Ag2CuZn3 [Cmmm] was studied in PET-OMat-S (machine-learned potential), where its bulk modulus K equals 92 GPa.
Within r2SCAN meta-GGA, Re_Mn in V3CrMn [C2/c] (1 out of 6) is found to have a density of states within about 0.4 eV of the Fermi energy of 0.777 states/eV per atom.
V4Cr3(010) [Cm] (5.8 Å thin film) was studied in DFT (PBEsol), where its surface energy per unit area equals 3.49 J/m^2.
Within HSE06 hybrid DFT, La5PdCu2 [Fmmm] is found to have a density of states within about 0.4 eV of the Fermi energy of 0.983 states/eV per atom.
Within DFT-LDA, CoAl5 [P-3m1] is found to have a density of states within about 0.2 eV of the Fermi energy of 0.481 states/eV per atom, a spin polarization P close to the Fermi level of -12.44 % and a max. atomic spin moment ms of 0.466 Bohr magnetons.
Within DD-RSH-CAM, Se_P (site 4 of 7) in Al6BP7 [R3m] (1 out of 21) (remark: doubtful) is found to have a total magnetic moment per cell of 1 Bohr magnetons.
Cu_Zn (site 4 of 4) in Mg4Zn4S5Se3 [P3m1] (1 out of 12) was studied in vdW-DF2 (remark: doubtful: the moment doesn't fit the electron count, so bands are partly filled on this k-mesh), where its theoretical largest spacing between adjacent energy levels near the Fermi level equals 1.167 eV and its theoretical HOMO-LUMO gap equals 0.000 eV.
Within rev-vdW-DF2, neutral H_i in Ge3Si5 [P-4m2] (32 atoms/cell) is found to have a theoretical largest spacing between adjacent energy levels near the Fermi level of 0.344 eV and a theoretical HOMO-LUMO gap of 0.000 eV.